Formula  Symmetry  Case  Method  Remark  Result
clean Ge(111)-2×2 with adatoms  -  reaction B2H6(g) → BH3* + BH3(g) (dissociative adsorption; one BH3 stays on the Ge rest atom) at an adatom and the nearest rest atom (bare Ge and bare Ge), 1.66 nm² cell  HSE06-D3(BJ)//r2SCAN+rVV10  r2SCAN+rVV10 missed its lab check on barriers; the products lie above the transition state; the saddle covers only part of the step  ΔE‡ (from the adsorbed state) 0.35 eV; apparent activation energy (TS relative to the separated reactants) -0.02 eV; maximum uphill energy along the full pathway through desorption, from any state to any later one 1.25 eV
amorphous Al₂O₃ film surface with an areal OH density of 7.2/nm²  -  bis(tert-butylimido)bis(dimethylamido)molybdenum adsorbed on a full inhibitor layer of (dimethylamino)trimethylsilane (bound by SiMe3(NMe2) + H* → SiC3H9* + C2H7N; 2.7 per nm²), in-plane cell area 1.11 nm², pressure of the gas 10 Pa  transition-state theory on r2SCAN+rVV10  not checked against measurements; crowded by its periodic images; one patch of a glass that a learned potential made; the slab has a lower form; with estimated vibrations  log10 of the equilibrium fractional coverage of the molecular (non-dissociated) precursor state at 250 °C, ignoring its reactions -8.2
Zr-substituted perovskite SrTiO₃ (2 Zr on Ti sites per 8 formula units)  -  one quasi-random cell, stress-free, space group Cc, pseudocubic axes a ≤ b ≤ c, single domain at 0 K and fixed strain  PBEsol  the same calculation in r2SCAN+rVV10 missed its lab check; a very soft mode makes the permittivity uncertain along one axis; functionals disagree over twofold along one direction; the cell is polar, so this may be a frozen ferroelectric's response; omits the quantum motion that keeps real SrTiO3 non-polar  minimum principal static relative permittivity 49.0; intermediate principal component of the diagonalized static dielectric tensor 111; highest principal value of the static permittivity tensor 188
β-Si₃N₄(0001) slab carrying 6.0 OH and 6.0 NH surface groups per nm²  -  methoxo(methyl)bis(methylcyclopentadienyl)hafnium adsorbed, in-plane cell area 1.50 nm², pressure of the gas 10 Pa  transition-state theory on HSE06-D3(BJ)//r2SCAN+rVV10  not checked against measurements; the slab has a lower form  log10 of the equilibrium fractional coverage of the molecular (non-dissociated) precursor state at 250 °C, ignoring its reactions -5.2
formation of [Ti(C₆H₄NO₂)(OH)₃(H₂O)] from [Ti(OH)₄(H₂O)₂] and C₆H₅NO₂ in aqueous solution with release of 2 H₂O  -  ligand, in any protonation state: picolinate  LC-ωPBE-D3(BJ)/SMD//B3LYP-D4 with no outer waters  not checked against measurements, and ωB97M-V/SMD's mean absolute error on binding constants is 8.1 log units  log Keq at 25 °C 11.2
3C-SiC  No. 216  Al substitutional on Si (Al_Si), q = -1, n_def = 1 × 10²⁰ cm⁻³, no scattering by free carriers  r2SCAN + T-matrix and Boltzmann transport  this method missed its lab check on dopants that give free carriers; the defect's scattering is probably a little low  thermal conductivity (lattice part, 200 K) 787 W m-1 K-1; thermal conductivity (lattice part, 400 K) 306 W m-1 K-1; thermal conductivity (lattice part, 600 K) 191 W m-1 K-1
amorphous phase of In-Ga-Zn-O with 1:3:6 cation stoichiometry  -  In atom (bonded to 6 O; 3.67 Å from the defect) at interstitial H (charge -1; as H on metal; nearest metals Zn at 1.7 Å, Zn at 1.7 Å, Zn at 2.9 Å, Ga at 3.0 Å and Zn at 3.3 Å)  r²SCAN  such values missed their lab check, which had only other elements; a learned potential made the glass; usually not the lowest form at this charge; includes a lasting rearrangement of the glass; the sign means little, as η is near 1  ¹¹⁵In quadrupole coupling C_Q (eQV_zz/h) 60 MHz; quadrupolar asymmetry parameter ηQ 0.95
pair of neutral Zr and Nb atoms in vacuum  -  lowest-energy state found, separate α and β spatial orbitals  scalar-relativistic r2SCAN  -  2M_S at R = 0.8 Å 1; 2M_S at R = 0.9 Å 1; 2M_S at R = 1 Å 1; 2M_S at R = 1.1 Å 1; 2M_S at R = 1.2 Å 1; 2M_S at R = 1.3 Å 1